## near-interface oxygen vacancy in a-HfO2/a-In2O3, d = 4.1 Å from interface 1 into a-HfO2, local coordination 4 × Hf
HISS results
remark: one site in one model; one charge is only metastable; the defect moves or rebonds away from this site; a lower structure may be missing; the same calculation in HSE06 missed its lab check
ε(+2/0) − E_VBM, a-In2O3: 4.90 eV